Simulation summary

Crystal & Symmetry & Case & Method & Mean electron effective mass [m_e] \\
\hline
trigonal Mg$_4$GeSiO$_8$ & P3m1, trigonal & under uniaxial strain of -0.8% in the [0001] direction & WC & 0.41 \\